Computed values

According to HSE06 hybrid DFT, a (010) film of Tl$_{2}$Se$_{5}$ (thickness ~12 Å, S replacing the outermost Se atoms) has an ionisation energy of 5.1 eV. According to r2SCAN+D3(BJ)+SOC, a sheet of ZnBi$_{2}$F$_{12}$ (P$\bar{1}$) (2 layers thick) has an ionisation energy of 10.9 eV. At the EV93 level, the YInSe$_{2}$(11$\bar{2}$0) surface (R3m) (thickness t = 8.1 Å) shows an ionisation energy of 4.2 eV. According to rMS-RPBEl, the (11-20) surface of RaSb2O6 (P-31m) (8.0 Å film) has an ionisation energy of 6.7 eV. At the r2SCAN meta-GGA level, a (010) film of Ca$_{2}$PbSnO$_{6}$ (approximately 12 Å thick, indexed in the ordered unit cell, with Se on the outermost O sites) shows an ionisation energy of 6.6 eV. At the DFT-LDA level, the Zn$_{5}$S$_{2}$SeTe$_{2}$(11$\bar{2}$0) surface (R3m) (thickness t = 6.0 Å) shows an ionisation energy of 5.8 eV. According to HSE06 hybrid DFT, the (100) surface of NaCd2InS4 (I-42m) (9.0 Å film) has an ionisation energy of 6.4 eV. According to MS0, a neutral S-on-Se antisite in a sheet of SnSSe (24-atom host supercell) has an ionisation energy of 6.7 eV. According to DFT (PBEsol), the Sn$_{2}$OFBr(110) surface (Cmme) (thickness t = 7.7 Å) has an ionisation energy of 5.2 eV. According to r2SCAN meta-GGA, the Sr$_{4}$CaS$_{5}$(100) surface (I4/mmm) (thickness t = 4.2 Å) has an ionisation energy of 4.8 eV. According to DFT-LDA, the (11-20) surface of CsScS2 (R3m) (5.7 Å film) has an ionisation energy of 4.1 eV. At the GAM level, a sheet of GaTeSiAs (P3m1) (2 layers) (remark: doubtful) shows an ionisation energy of 5.2 eV. At the r2SCAN meta-GGA level, the Pb$_{2}$CdSn$_{2}$S$_{5}$(11$\bar{2}$0) surface (R$\bar{3}$m) (thickness t = 8.1 Å) shows an ionisation energy of 4.7 eV. At the rVV10 level, a sheet of ZrPtSe$_{4}$ (C2/m) (1 monolayer) shows an ionisation energy of 5.4 eV. According to HSE06 hybrid DFT, the Nb$_{3}$VN$_{4}$(11$\bar{2}$0) surface (P3m1) (thickness t = 4.7 Å) has an ionisation energy of 3.7 eV. According to MS-PBEl, the (001) surface of aragonite CaCO3 (Pnma) (4.0 Å film) has an ionisation energy of 5.4 eV. According to rev-vdW-DF2, a sheet of ScTaS4 (P2/m) (2 layers) has an ionisation energy of 6.2 eV. According to DFT (PBEsol), the BaTiO$_{3}$(001) surface (C2/c) (thickness t = 11.9 Å) has an ionisation energy of 5.6 eV. At the HSE06 hybrid DFT level, the (100) surface of Cd4ZnSTe4 (Imm2) (4.4 Å film) shows an ionisation energy of 5.7 eV. According to r2SCAN meta-GGA, the Pb$_{3}$S$_{2}$Se(010) surface (P2$_{1}$/m) (thickness t = 9.0 Å) (remark: doubtful: the cells may differ in a second way, such as a distortion that only some of them made, so their differences needn't come from the stated change) has an ionisation energy of 4.6 eV. According to DFT (PBEsol), the Pb$_{3}$Sn$_{3}$S$_{2}$Se$_{4}$(10$\bar{1}$0) surface (P$\bar{3}$m1) (thickness t = 3.6 Å) has an ionisation energy of 4.6 eV. According to DFT (PBEsol), the (110) surface of BeZnTe2 (I-42d) (4.1 Å film) has an ionisation energy of 5.6 eV. According to rVV10, a sheet of TiS2I2 (C2/m) (2 layers) has an ionisation energy of 5.9 eV. According to MGGAC, a sheet of CrPS3Te has an ionisation energy of 6.5 eV. At the r2SCAN meta-GGA level, a (010) film of Ca$_{2}$MnO$_{4}$ (approximately 14 Å thick, indexed in the ordered unit cell, with Pb on the outermost Ca sites) shows an ionisation energy of 5.1 eV. According to HSE12s+SOC, a sheet of CoI$_{3}$ (R$\bar{3}$) (2 layers thick) has an ionisation energy of 5.7 eV. At the EV93 level, a sheet of Hf$_{3}$Zr$_{2}$S$_{2}$Se$_{8}$ shows an ionisation energy of 5.5 eV. At the rMS-RPBEl level, the Pb$_{2}$SnS$_{3}$(010) surface (Pmmn) (thickness t = 18.6 Å) shows an ionisation energy of 4.1 eV. At the r2SCAN meta-GGA level, a (0001) film of Mg$_{3}$Bi$_{2}$ (thickness ~14 Å, As replacing the outermost Bi atoms) shows an ionisation energy of 5.6 eV. According to WC, the (001) surface of InGaS2 (C2/c) (11.9 Å film) has an ionisation energy of 4.7 eV. At the DFT-LDA level, the LiCdPSe$_{4}$(100) surface (I$\bar{4}$) (thickness t = 12.4 Å) shows an ionisation energy of 5.9 eV. According to r2SCAN meta-GGA, the Al$_{2}$GeSe(110) surface (I$\bar{4}$2d) (thickness t = 4.1 Å) has an ionisation energy of 5.4 eV.